Ag2ZnSiTe4 [I-4] | DFT (LDA) | directional harmonic mean hole mass ⟨1/m_h*⟩⁻¹: 0.157 m0
radium oxide (RaO2) [C2/m] | DFT (r2SCAN) | calculated band-gap energy: 2.99 eV
Pb5S2SeTe2 [C2/m] | hybrid DFT (HSE06) (remark: doubtful) | average electron effective mass: 0.15 m0
Zn5Cu4 [I4/mmm] | DFT (r2SCAN) (remark: without LO-TO splitting) | highest phonon wavenumber at q = 0 (without LO–TO splitting): 203 cm^-1
Fe-Co compound Fe2Co [Fd-3m] | DFT (PBEsol) | min. optical phonon freq. at Γ (imag. as negative): 84.31 cm^-1
In3AlSb2As2 [Pmm2] | r2SCAN+SOC | heat of formation: -0.32 eV per atom
mercury gallium bromide (HgGaBr4) [P-1], pressure: 3 GPa | GW (G₀W₀@r2SCAN) | calculated smallest direct gap: 4.154 eV
Mo2GeSn [R-3m] | DFT (PBEsol) | heat of formation: 0.77 eV per atom
LiBC4N4 [P-43m] | PET-OMat-S (machine-learned potential) | atomic volume: 17.0 Å3/atom
Sr-Cd-Ag compound SrCd2Ag3 [P6/mmm] | DFT (PBEsol) | average DOS within approximately ±0.2 eV of the Fermi level: 0.316 states/eV per atom | directionally averaged bare plasma frequency: 6.140 eV | intraband plasma energy for polarisation parallel to the basal plane: 5.219 eV | ħω_p,c: 7.658 eV | directionally averaged resistivity–mean free path product: 12.96 10⁻¹⁶ Ω m² | bulk resistivity × MFP, basal plane: 16.65 10⁻¹⁶ Ω m²
InAlSb2 [P-4m2], -1.6% biaxial strain in the (001) plane | hybrid DFT (HSE06) (remark: without LO-TO splitting) | highest phonon wavenumber at q = 0 (without LO–TO splitting): 335 cm^-1
Ru-Cu-Ga-Al compound RuCuGaAl [F-43m] | DFT (PBEsol) (remark: without LO-TO splitting) | highest phonon wavenumber at q = 0 (without LO–TO splitting): 295 cm^-1
titanium vanadium germanide (Ti2VGe6) [C222] | r2SCAN-L | atomic volume: 15.5 Å3/atom
Ta4GeSi7 [P4mm] | DFT (PBEsol) (remark: without LO-TO splitting) | highest phonon wavenumber at q = 0 (without LO–TO splitting): 358 cm^-1
sodium radium phosphide (Na4RaP2) [R-3m], -1% strain applied along the [1-100] axis | hybrid DFT (HSE06) | lattice constant a: 4.876 Å | cell parameter along the c axis: 26.36 Å | ρ: 3.464 g/cc | mean distance to the closest neighbouring atom: 2.958 Å | minimum first-shell coordination distance d_min of Ra: 3.547 Å | longest Ra–X distance (X = first-shell neighbor): 3.694 Å
V2S3Te [P3m1], lattice parameters set to Ge2S3Te values | HSE12s | magnetization M: 0.43 μ_B/atom
barium zinc oxide (BaZnO2) [Cmcm], under biaxial strain of +1% in the (010) plane | DFT (PBEsol) | low-frequency dielectric constant: 20.4
Au2SbTe [Cm] | DFT (r2SCAN) | atomic volume: 23.9 Å3/atom
hafnium titanium niobium carbide (HfTiNbC3) [I4mm] | DFT (PBEsol) | elastic tensor component C33: 605.8 GPa | elastic tensor component C44: 183.4 GPa | directionally averaged bare plasma frequency: 5.051 eV | intraband plasma energy for polarisation parallel to the basal plane: 4.931 eV | ħω_p,c: 5.284 eV | directionally averaged resistivity–mean free path product: 12.70 10⁻¹⁶ Ω m²
Cu2CdSiSSe3 [Cm], +1.6% axial strain along [100] at fixed cross-section | hybrid DFT (HSE06) | mean distance to the closest neighbouring atom: 2.309 Å | minimum first-shell coordination distance d_min of Cd: 2.615 Å | longest Cd–X distance (X = first-shell neighbor): 2.698 Å
Zr4N3O [Cmmm] | r2SCAN+SOC | average DOS within approximately ±0.2 eV of the Fermi level: 0.350 states/eV per atom
Hg5Se3Te2 [C2/m] | PET-OMAD-S (machine-learned potential) (remark: without LO-TO splitting) | highest phonon wavenumber at q = 0 (without LO–TO splitting): 137 cm^-1
NaLiSrSiO4 [I-4] | MACE-MPA-0 (machine-learned potential) | transverse elastic wave velocity in the polycrystal: 3.480 km/s | Debye temperature Θ_D from the average sound velocity: 497.8 K
In6P3Sb2As [C2/m] | DFT (PBEsol) | atomic volume: 23.0 Å3/atom